According to BEEF-vdW on rev-vdW-DF2 geometries, an ordered monolayer of the phosphonic acid C2H7O3P (R-PO(OH)2 → RPO3H* + ½ H2, R = ethyl) on bare Ni(111) (3.21 molecules per nm², 1 per cell) (remark: not checked against measurements; uncertain by about 0.2 μB) has an adsorption-induced change in the spin magnetic moment of the ferromagnetic slab of 0.2 μB per molecule.